First-principles data

BCl3 adsorbed on silicon (100)-(2×1) terminated with one F per dimer atom, molecular adsorbate, areal density 0.85 nm⁻² by HSE06-D3//r2SCAN+rVV10 (remark: not checked against measurements; at best metastable, as a reacted form is lower in r2SCAN+rVV10) => E_ads (negative for stable adsorption) -0.29 eV
EtCOOH adsorbed on hydroxylated monoclinic HfO2(-111), with 2.3 terminal OH and 2.3 bridging OH per nm², molecular adsorbate, areal density 0.76 nm⁻² by r2SCAN+rVV10 (remark: not checked against measurements; at best metastable, as a reacted form is lower in r2SCAN+rVV10) => E_ads (negative for stable adsorption) -1.69 eV
Bi(NMe2)3 adsorbed on hydroxylated α-Al2O3(0001), with 15.3 bridging OH per nm², coverage 0.73 per nm², intact by RPBE-D3//r2SCAN+rVV10 (remark: not checked against measurements) => E_ads (negative for stable adsorption) -1.25 eV
ScCp3 adsorbed on α-cristobalite SiO2(101) with 4.9 single silanols per nm², molecular adsorbate, areal density 0.61 nm⁻² by HSE06-D3//r2SCAN+rVV10 (remark: the same calculation in r2SCAN+rVV10 missed its lab check; partly dissociated, with a bond stretched by over 18%) => E_ads (negative for stable adsorption) -1.34 eV
Mo(CO)6 on F- and NH-terminated β-Si3N4(0001) (6.0 and 6.0 per nm², respectively), molecular adsorbate, areal density 0.67 nm⁻² by CCSD(T)-corrected RPA+rSE//r2SCAN+rVV10 (remark: not checked against measurements) => E_ads (negative for stable adsorption) -0.49 eV
HF/AlN(0001) with NH2 and NH3 on the top-layer Al atoms in a 3:1 ratio, molecular adsorbate, areal density 1.00 nm⁻² by RPA@PBEsol//r2SCAN+rVV10 (remark: not checked against measurements; the slab has an unscreened polarization field; at best metastable, as a reacted form is lower in r2SCAN+rVV10) => E_ads (negative for stable adsorption) -0.25 eV
B2H6 adsorbed on the fluorinated wurtzite ZnO(10-10) surface with a surface F density of 11.9 nm⁻², molecular adsorbate, areal density 0.75 nm⁻² by ωB97M-V//r2SCAN+rVV10 (remark: not checked against measurements; the surface is metastable, as it has a lower form; at best metastable, as a reacted form is lower in r2SCAN+rVV10) => E_ads (negative for stable adsorption) -0.37 eV
HF on Mo(111) by r2SCAN+rVV10//rev-vdW-DF2 (remark: the same calculation in rev-vdW-DF2 missed its lab check) => adsorption energy (negative values indicate binding) -0.64 eV
H2O adsorbed on Ge(111), with one H on each top Ge atom, coverage 0.80 per nm², intact by RPBE-D3//r2SCAN+rVV10 (remark: not checked against measurements) => E_ads (negative for stable adsorption) -0.10 eV
MoO2Cl2 adsorbed on bare β-Ga2O3(010), coverage 0.73 per nm², intact by HSE06-D3//r2SCAN+rVV10 (remark: not checked against measurements; the surface is metastable, as it has a lower form; at best metastable, as a reacted form is lower in r2SCAN+rVV10) => E_ads (negative for stable adsorption) -3.26 eV
Si2Cl6 adsorbed on Si-terminated C49-TiSi2(021) (axes a < c < b) by optB88-vdW//rev-vdW-DF2 (remark: the same calculation in rev-vdW-DF2 missed its lab check) => adsorption energy (negative values indicate binding) -0.64 eV, formation energy (gas-phase references: HCl, SiH4, H2) -5.55 eV
EtNH2 adsorbed on bare CoSi2(111), ending in a Si-Co-Si trilayer, coverage 0.91 per nm², intact by r2SCAN+rVV10 (remark: not checked against measurements) => E_ads (negative for stable adsorption) -1.54 eV
AlI3 adsorbed on Al/Ir-terminated IrAl(110) by optB88-vdW//rev-vdW-DF2 (remark: the same calculation in rev-vdW-DF2 missed its lab check) => adsorption energy (negative values indicate binding) -3.19 eV, formation energy referenced to solid Al and gas-phase HI and H2 -6.14 eV
SiClF3 adspecies on the Si-terminated (011) surface of IrSi (cell axes b < a < c) by optB88-vdW//rev-vdW-DF2 (remark: the same calculation in rev-vdW-DF2 missed its lab check) => adsorption energy (negative values indicate binding) -0.39 eV, ΔEf [HF(g)/SiH4(g)/HCl(g)/H2(g) reference] -5.21 eV
AlCl3 adsorbate on a bare β-Mo2N(001) slab, molecular adsorbate, areal density 0.69 nm⁻² by r2SCAN+rVV10 (remark: this method missed its lab check; counts from the monomer, though the vapour can be largely dimers; the surface is metastable, as it has a lower form) => E_ads (negative for stable adsorption) -3.32 eV
Al(OMe)3 adsorbed on bare Cu(111), molecular adsorbate, areal density 1.14 nm⁻² by rev-vdW-DF2 (remark: the same calculation in r2SCAN+rVV10 missed its lab check; counts from the monomer, though the vapour can be largely dimers) => E_ads (negative for stable adsorption) -1.40 eV
HI(ads) on hex. MoSi2(10-11) (Si-term.) by r2SCAN+rVV10//rev-vdW-DF2 (remark: the same calculation in rev-vdW-DF2 missed its lab check; some starts fell apart, so it may be short-lived) => adsorption energy (negative values indicate binding) -0.32 eV
HfCl4 adsorbed on bare rutile TiO2(110), coverage 0.87 per nm², intact by ωB97M-V//r2SCAN+rVV10 (remark: not checked against measurements; depends on the slab's thickness; at best metastable, as a reacted form is lower in r2SCAN+rVV10) => E_ads (negative for stable adsorption) -2.36 eV
CH2CHOH on Co(0001) by RPBE//rev-vdW-DF2 (remark: the same calculation in rev-vdW-DF2 missed its lab check) => adsorption energy (negative values indicate binding) 0.02 eV, formation energy (gas-phase references: CH4, H2O, H2) 3.18 eV
CH3C(CH2)CH3 adspecies on the Si termination of Mo5Si3(110) by optB88-vdW//rev-vdW-DF2 (remark: the same calculation in rev-vdW-DF2 missed its lab check) => adsorption energy (negative values indicate binding) -1.37 eV, formation energy w.r.t. CH4(g) + H2(g) 1.90 eV
HMe-amd adsorbed on Ir(111), HMe-amd: N,N'-dimethylacetamidine by r2SCAN+rVV10//rev-vdW-DF2 (remark: the same calculation in rev-vdW-DF2 missed its lab check) => adsorption energy (negative values indicate binding) -2.64 eV, formation energy (gas-phase references: CH4, NH3, H2) 2.51 eV
CoCp2 adsorbed on Co/Si-terminated CoSi(100) precovered with 20.5 Co per nm², 1.56 nm² cell by optB88-vdW//rev-vdW-DF2 (remark: the same calculation in rev-vdW-DF2 missed its lab check on clean surfaces; it may split as it lands) => adsorption energy (negative values indicate binding) -1.73 eV, change in adsorption energy relative to the clean surface (positive = weaker binding) -0.32 eV
AlMe2(OiPr) adsorbed on fluorinated monoclinic ZrO2(-111), with 18.0 F per nm², coverage 0.75 per nm², intact by RPBE-D3//r2SCAN+rVV10 (remark: not checked against measurements; counts from the monomer, though the vapour can be largely dimers; the surface is metastable, as it has a lower form; a bond of the surface opens) => E_ads (negative for stable adsorption) -1.59 eV
adsorbed MoO2Cl2 on an unsupported WS2 monolayer, molecular adsorbate, areal density 0.72 nm⁻² by HSE06-D3//r2SCAN+rVV10 (remark: not checked against measurements) => E_ads (negative for stable adsorption) -0.75 eV
HNMe2 adsorbed on hydroxylated rutile SnO2(110), with 4.7 terminal OH and 4.7 bridging OH per nm², molecular adsorbate, areal density 0.78 nm⁻² by ωB97M-V//r2SCAN+rVV10 (remark: not checked against measurements; depends on the slab's thickness) => E_ads (negative for stable adsorption) -0.62 eV
atomic Cl adsorbed on bare tetragonal SrTiO3(001), SrO-ended, surface coverage 0.83 /nm² by r2SCAN+rVV10 (remark: not checked against measurements; the real surface's reconstruction is left out) => E_ads (negative for stable adsorption) -2.40 eV, E_ads (vs. ½ Cl2) -1.09 eV
O2 adsorbed on the Al/Co-terminated CoAl(110) surface by r2SCAN+rVV10//rev-vdW-DF2 (remark: the same calculation in rev-vdW-DF2 missed its lab check; some starts fell apart, so it may be short-lived; the slab's lower magnetic state isn't used) => adsorption energy (negative values indicate binding) -2.16 eV, formation energy w.r.t. H2O(g) + H2(g) 2.81 eV
Zn(N(CH3)2)(C2H5) adsorbed on W(110) by optB88-vdW//rev-vdW-DF2 (remark: the same calculation in rev-vdW-DF2 missed its lab check; some starts fell apart, so it may be short-lived) => adsorption energy (negative values indicate binding) -2.83 eV, formation energy referenced to solid Zn and gas-phase CH4, NH3 and H2 1.59 eV
H2S on defective single-layer MoS2 (unsupported), with 1 in 16 S sites of the top S layer vacant, molecular adsorbate, areal density 0.72 nm⁻² by RPA@PBEsol//r2SCAN+rVV10 (remark: not checked against measurements) => E_ads (negative for stable adsorption) -0.03 eV
Hf(MeCp)2Me(OMe) adsorbed on Ru(0001), with a full layer of H in fcc hollows, molecular adsorbate, areal density 0.63 nm⁻² by r2SCAN+rVV10 (remark: not checked against measurements) => E_ads (negative for stable adsorption) -0.87 eV
clean alpha-phase MoO3(010) substrate after MoCl5 adsorption, molecular adsorbate, areal density 0.77 nm⁻² by HSE06-D3//r2SCAN+rVV10 (remark: not checked against measurements; the gap nearly closes, so it's sensitive to the cell and method) => E_ads (negative for stable adsorption) -0.75 eV
cyclo[CH(SiH3)CHCHCHCH] adsorbed on Si-terminated PtSi(011) (axes b < a < c) by optB88-vdW//rev-vdW-DF2 (remark: the same calculation in rev-vdW-DF2 missed its lab check) => adsorption energy (negative values indicate binding) -2.03 eV, formation energy (gas-phase references: SiH4, CH4, H2) 3.94 eV